Calculations on the gas-phase dissociation GaMe2(OPh) → GaMe2 + OPh with B2GP-PLYP-D3(BJ)//ωB97X-D3(BJ) (remark: not checked against measurements; spin-contaminated) yield a D_0 of 3.73 eV.

Calculations on a Zn atom (bonded to 4 O; 3.36 Å from the defect) at an O vacancy (charge 0; the missing O was bonded to 1 In and 3 Zn; nearest metals Zn at 1.5 Å, Zn at 1.7 Å, Zn at 1.7 Å, Zn at 2.7 Å and In at 3.0 Å) in amorphous In-Zn oxide (In:Zn = 1:1) with LAK on r2SCAN geometries (remark: such values missed their lab check; a learned potential made the glass; it may ionize in a larger cell; includes a lasting rearrangement of the glass; the sign means little, as η is near 1) yield a C_Q (e²qQ/h) of ⁶⁷Zn of -17.7 MHz.